DFT results

## Hf5CN4 in R-3m
SevenNet-0 (machine-learned potential) results
incompressibility: 267 GPa